Computed values

ScCr3As3 [No. 156] by r²SCAN+rVV10 => volume 17.1 Å³ per atom
Li3Ni2RuO6(100) slab [No. 70] by r²SCAN+U => ionization energy 5.25 eV
CuTiTaO5 [P21] by DFT-r2SCAN => formation energy -2.65 eV per atom
SrZr2VN5 [No. 4] by DFT-r2SCAN => volume 12.9 Å³ per atom
NiPd5 [C2/m] by DFT-r2SCAN => formation energy 0.00 eV per atom
GaSiBO5 [No. 63] by DFT-r2SCAN => density 4.23 g/cm³, energy above competing phases 202 meV/atom, cohesive energy 5.88 eV/atom
SiSO4 [No. 1] by r²SCAN+rVV10 => volume 17.0 Å³ per atom
MgAl2O4 spinel by DFT-r2SCAN => formation energy -3.25 eV per atom; vs expt.: formation enthalpy -2310.4 kJ/mol (298 K)
NaWSi2 [No. 139] by DFT-r2SCAN => density 5.92 g/cm³, energy above competing phases 216 meV/atom, cohesive energy 4.61 eV/atom, states at Fermi level 0.46 per eV per atom
BaGa2TiO6 [No. 166] by DFT-r2SCAN => formation energy -2.71 eV per atom
Bi2IrO5 [Pc] by r²SCAN+rVV10 => largest atomic moment 0.43 μB, magnetisation 0.00 T, lead of parallel spins over the best other order -2 meV per magnetic atom
Ca3RuO5 [No. 9] by DFT-r2SCAN => formation energy -2.53 eV per atom
Ba3Sm4O9 [No. 167] by r²SCANh => volume 18.1 Å³ per atom
Na2VCoH6 [Fm-3m] by r²SCAN+rVV10 => magnetic moment 0.40 μB per atom
CoPtGa2O6 [Pbcn] by r²SCAN+U => density 7.66 g/cm³, energy above competing phases 27 meV/atom
Gd4MgMnCr2O12 [No. 2], couplings: orders-hse06, transition: Curie, tesla: 5 by classical Monte Carlo in a field (on HSE06's couplings and r²SCAN+U's moments) => peak entropy change in 5 T 15.7 J/(kg K), peak entropy change in 5 T per volume 118 mJ/(cm³ K)
Na2Hf4V3N9 [C2/m], double counting: fixed, bands: pbesol, kelvin: 600 by PBEsol+DMFT at 600 K with a fixed double counting => magnetic ions' share of the states at the poorer edge of the gap by DMFT, taken as 0 if there is no gap or a wide band sets it 0.00 %
C2SO4F4(010) slab [No. 14] by r²SCAN+rVV10 => surface energy 0.12 J/m²
Nb2Mn2Al [No. 12] by DFT-r2SCAN => volume 15.3 Å³ per atom
Pb2MgIrO6 [No. 12] by DFT-HSE06 => calculated band gap 0.51 eV
Ca2MnAl3(210) slab [No. 212] by DFT-r2SCAN => surface energy 1.08 J/m²
La4Fe6O15 [Cm] by DFT-r2SCAN => gain of the lowest order found, collinear or not, over the try's own 8.5 meV per magnetic atom, gain of a non-collinear order with the crystal held 5.6 meV per magnetic atom, angle between the nearest spins that lie on no one line 119 °, gain of a non-collinear order over the lowest collinear one 8.5 meV per magnetic atom, gain of a non-coplanar order over the lowest flat or collinear one 0.0 meV per magnetic atom, lead of the lowest order, collinear or not, over parallel spins 216 meV per magnetic atom
LiMnOs3 [No. 12] by DFT-r2SCAN => volume 14.6 Å³ per atom
Cu2IrO4 [P2/m] by r²SCAN+rVV10 => magnetic moment 0.00 μB per atom